Computed values

r²SCAN ΔSCF on r²SCAN+rVV10 geometries predicts that a Cl atom (in AlCl2; bonded to Al) of reacted AlCl3 (split into AlCl2 (on Al and F) and Cl (on Al)) on F/AlN(0001) at θ = 0.75 F per surface Al (coverage 1.00 per nm²) (remark: its lab check passed, but had no case like this; the slab has an unscreened polarization field; the slab's own field lowers the top's lines by roughly 0.55 eV against the substrate's; other products may be lower) has a core-level Cl 2p3/2 binding energy (from the vacuum level of the adsorbate-free surface, calibrated to one measured line) of 205.58 eV.

PBEsol ΔSCF on r²SCAN+rVV10 geometries predicts that a Cl atom (bonded to Ti, and to Al of the surface; Cl-Ti 2.47 Å, Cl-surface Al 2.27 Å) of intact adsorbed TiCl4 on clean (0001)-oriented α-Al2O3 surface (coverage 0.73 per nm²) (remark: its lab check passed, but had no case like this; partly dissociated, with a bond stretched by over 18%) has a core-level Cl 2p3/2 binding energy (from the vacuum level of the adsorbate-free surface, calibrated to one measured line) of 204.82 eV.

RPBE ΔSCF on r²SCAN+rVV10 geometries gives a Cl atom (in Cl3MoO; bonded to Mo, and to Co of the surface; one of 2 alike) of the adsorbed product of the step MoOCl4 → MoOCl3* + Cl* on bare Co(0001) (coverage 1.19 per nm²) (remark: its lab check passed, but had no case like this; the product may have lower forms) a core-level Cl 2p3/2 binding energy (from the Fermi level, calibrated to one measured line) of 198.53 eV.

HSE06 ΔSCF on r²SCAN+rVV10 geometries predicts that a Cl atom (in Cl4Mo; bonded to Mo; accepting 2 H bonds from O; one of 2 alike) of the adsorbed product of the step O-H* + MoCl5 → O-MoCl4* + HCl on α-cristobalite SiO2(101) surface with 4.9 single silanol groups per nm² (coverage 0.61 per nm²) (remark: its lab check passed, but had no case like this; the product may have lower forms) has a core-level Cl 2p3/2 binding energy (from the vacuum level of the adsorbate-free surface, calibrated to one measured line) of 204.91 eV.

RPBE ΔSCF on r²SCAN+rVV10 geometries gives a Cl atom (bonded to Al and 2 Ru of the surface) of reacted WOCl4 (split into Cl3OW (on Al and Ru) and Cl (on Al and Ru)) on clean RuAl(110) surface (coverage 1.00 per nm²) (remark: its lab check passed, but had no case like this; other products may be lower) a core-level Cl 2p3/2 binding energy (from the Fermi level, calibrated to one measured line) of 198.69 eV.

PBEsol ΔSCF on r²SCAN+rVV10 geometries gives a Cl atom (bonded to Zr, and to Hf of the surface; one of 2 alike) of intact adsorbed ZrCl4 on hydroxyl-covered monoclinic HfO2(-111) with OH densities of 2.3 nm⁻² (terminal) and 2.3 nm⁻² (bridging) (coverage 0.76 per nm²) (remark: its lab check passed, but had no case like this; at best metastable, as a reacted form is lower; a bond of the surface opens) a core-level Cl 2p3/2 binding energy (from the vacuum level of the adsorbate-free surface, calibrated to one measured line) of 203.72 eV.

PBEsol ΔSCF on r²SCAN+rVV10 geometries predicts that a Cl atom (bonded to Si of the surface) of reacted AlMe2Cl (split into CH3Al (on N), CH3 (on Si) and Cl (on Si)) on pristine β-Si3N4(10-10) (coverage 0.76 per nm²) (remark: its lab check passed, but had no case like this; other products may be lower) has a core-level Cl 2p3/2 binding energy (from the vacuum level of the adsorbate-free surface, calibrated to one measured line) of 205.63 eV.

RPBE ΔSCF on r²SCAN+rVV10 geometries predicts that a Cl atom (bonded to H, and to Ru of the surface) of intact adsorbed HCl on clean Ru(0001) (coverage 0.99 per nm²) (remark: at best metastable, as a reacted form is lower) has a core-level Cl 2p3/2 binding energy (from the Fermi level, calibrated to one measured line) of 200.43 eV.

PBEsol ΔSCF on r²SCAN+rVV10 geometries gives a Cl atom (bonded to Al and 2 Ni of the surface) of reacted GeCl4 (split into Cl3Ge (on Al and Ni) and Cl (on Al and Ni)) on clean NiAl(110) surface (coverage 1.08 per nm²) (remark: its lab check passed, but had no case like this; other products may be lower) a core-level Cl 2p3/2 binding energy (from the Fermi level, calibrated to one measured line) of 198.95 eV.

RPBE ΔSCF on r²SCAN+rVV10 geometries predicts that a Cl atom (bonded to Ti, and to 2 Rh of the surface; one of 2 alike) of intact adsorbed TiCl4 on clean Rh(111) (coverage 1.01 per nm²) (remark: its lab check passed, but had no case like this) has a core-level Cl 2p3/2 binding energy (from the Fermi level, calibrated to one measured line) of 198.73 eV.

PBEsol ΔSCF on r²SCAN+rVV10 geometries gives a Cl atom (in Cl3Si; bonded to Si, and to Cu of the surface) of reacted SiCl4 (split into Cl3Si (on Cu) and Cl (on Cu)) on clean Cu(111) (coverage 1.14 per nm²) (remark: its lab check passed, but had no case like this; other products may be lower) a core-level Cl 2p3/2 binding energy (from the Fermi level, calibrated to one measured line) of 198.93 eV.

r²SCAN ΔSCF on r²SCAN+rVV10 geometries gives a Cl atom (in Cl3Mo; bonded to Mo, and to 3 Mo of the surface) of the adsorbed product of the step MoCl4* → MoCl3* + Cl* (earlier: MoCl5 dissociates at its bond to Cl) on clean Mo(110) (coverage 0.89 per nm²) (remark: its lab check passed, but had no case like this; the product may have lower forms) a core-level Cl 2p3/2 binding energy (from the Fermi level, calibrated to one measured line) of 199.56 eV.

r²SCAN ΔSCF on r²SCAN+rVV10 geometries gives a Cl atom (bonded to In of the surface; accepting an H bond from O) of reacted HCl (split into Cl (on In) and H (on O)) on InGaZnO4 (amorphous, 6.9 surface OH per nm²) (coverage 0.86 per nm²) (remark: its lab check passed, but had no case like this; one small patch, and a learned potential made the glass; the surface is metastable, as it has a lower form; other products may be lower) a core-level Cl 2p3/2 binding energy (from the vacuum level of the adsorbate-free surface, calibrated to one measured line) of 203.46 eV.

RPBE ΔSCF on r²SCAN+rVV10 geometries gives a Cl atom (bonded to P; one of 3 alike) of gaseous phosphoryl chloride (POCl3) (isolated molecule) a core-level Cl 2p3/2 binding energy (from the vacuum level, calibrated to one measured line) of 207.08 eV and a core-level Cl 2p3/2 binding-energy shift (relative to Cl bonded to H in gaseous HCl) of -0.31 eV.

r²SCAN ΔSCF on r²SCAN+rVV10 geometries predicts that a Cl atom (bonded to Si; Cl-Si 2.08 Å) of intact adsorbed SiH2Cl2 on Si(100)-(2×1), with one NH2 and one H on each dimer, and every NH2 on the same side of the row (coverage 0.85 per nm²) (remark: its lab check passed, but had no case like this; at best metastable, as a reacted form is lower) has a core-level Cl 2p3/2 binding energy (from the vacuum level of the adsorbate-free surface, calibrated to one measured line) of 203.80 eV.

PBEsol ΔSCF on r²SCAN+rVV10 geometries gives a Cl atom (bonded to Sn; one of 4 alike) of gaseous tin tetrachloride (SnCl4) (isolated molecule) a core-level Cl 2p3/2 binding energy (from the vacuum level, calibrated to one measured line) of 206.26 eV and a core-level Cl 2p3/2 binding-energy shift (relative to Cl bonded to H in gaseous HCl) of -1.13 eV.

HSE06 ΔSCF on r²SCAN+rVV10 geometries gives a Cl atom (in Cl4Si2; bonded to Si; Cl-Si 2.03 Å; one of 2 alike) of reacted Si2Cl6 (split into Cl4Si2 (on O and Zr) and 2 × Cl (on Zr)) on bare (-111) surface of monoclinic ZrO2 (coverage 0.75 per nm²) (remark: its lab check passed, but had no case like this; other products may be lower) a core-level Cl 2p3/2 binding energy (from the vacuum level of the adsorbate-free surface, calibrated to one measured line) of 205.47 eV.

r²SCAN ΔSCF on r²SCAN+rVV10 geometries predicts that a Cl atom (bonded to Ta of the surface) of reacted SiH2Cl2 (split into ClH2Si (on Ta) and Cl (on Ta)) on bare cubic TaN(100), distorted (coverage 0.65 per nm²) (remark: its lab check passed, but had no case like this; the thin slab distorts; the surface is metastable, as it has a lower form; the slab is probably too thin, so it may be 0.4 eV off; other products may be lower) has a core-level Cl 2p3/2 binding energy (from the Fermi level, calibrated to one measured line) of 198.45 eV.

r²SCAN ΔSCF on r²SCAN+rVV10 geometries predicts that a Cl atom (in Cl3Hf; bonded to Hf, and to Ge of the surface) of the adsorbed product of the step HfCl4 → HfCl3* + Cl* on pristine p(2×2)-reconstructed Ge(100) with buckled dimers (coverage 0.78 per nm²) (remark: its lab check passed, but had no case like this; the product may have lower forms) has a core-level Cl 2p3/2 binding energy (from the vacuum level of the adsorbate-free surface, calibrated to one measured line) of 204.19 eV.

RPBE ΔSCF on r²SCAN+rVV10 geometries predicts that a Cl atom (in Cl2Ga; bonded to Ga) of reacted GaCl3 (split into Cl2Ga (on Ir) and Cl (on Ir)) on bare Ir(111) (coverage 0.98 per nm²) (remark: its lab check passed, but had no case like this; other products may be lower) has a core-level Cl 2p3/2 binding energy (from the Fermi level, calibrated to one measured line) of 198.11 eV.

HSE06 ΔSCF predicts that an added Cl atom (bonded to 1 Si at 2.03 Å; 2.7 Å into the amorphous SiO2 from the interface) at a Si dangling bond (backed by three O) with added Cl (charge 0; 2.9 Å into the amorphous SiO2 from the interface) in a stack of SiO2-on-silicon system with (001) substrate orientation (remark: atoms' shifts narrowly missed their lab check; one small model of the interface) has a core-level Cl 2p3/2 binding energy (from the valence band maximum of Si, calibrated to one measured line) of 199.76 eV.

PBEsol ΔSCF on r²SCAN+rVV10 geometries gives a Cl atom (bonded to Si of the surface; one of 2 alike) of reacted Si2Cl6 (split into Cl4Si2 (on Ni and Si) and 2 × Cl (on Si)) on bare, unpassivated NiSi(010) (space group No. 62, Pnma setting, b shortest) (coverage 0.89 per nm²) (remark: its lab check passed, but had no case like this; the thin slab distorts; the surface is metastable, as it has a lower form; other products may be lower) a core-level Cl 2p3/2 binding energy (from the Fermi level, calibrated to one measured line) of 198.64 eV.

PBEsol ΔSCF on r²SCAN+rVV10 geometries predicts that a Cl atom (in Cl5Si2; bonded to Si; one of 5 alike) of reacted Si2Cl6 (split into Cl5Si2 (on Co) and Cl (on Co and Si)) on adsorbate-free (111) surface of CoSi2 with Si/Co/Si as its top three atomic layers (coverage 0.91 per nm²) (remark: its lab check passed, but had no case like this; other products may be lower; a charge-transfer final state, so the main line may lie higher) has a core-level Cl 2p3/2 binding energy (from the Fermi level, calibrated to one measured line) of 199.12 eV.

HSE06 ΔSCF on r²SCAN+rVV10 geometries predicts that a Cl atom (bonded to Ga of the surface) of reacted SiH2Cl2 (split into ClH2Si (on Ga and N) and Cl (on Ga)) on bare GaN(10-10) (coverage 1.01 per nm²) (remark: its lab check passed, but had no case like this; other products may be lower) has a core-level Cl 2p3/2 binding energy (from the vacuum level of the adsorbate-free surface, calibrated to one measured line) of 203.69 eV.